DFT results

At the r2SCAN level, the (210) surface of Ta3Ru5B2 (P4/mbm) (ending in Ta over Ta and TaRu3) shows a work function of 4.61 eV.
At the r2SCAN level, the (10-11) surface plane of rhombohedral Ru4Zr3Sb (R-3m) (Ru termination above Zr, Ru, Zr, Ru and Zr) shows a work function of 3.56 eV.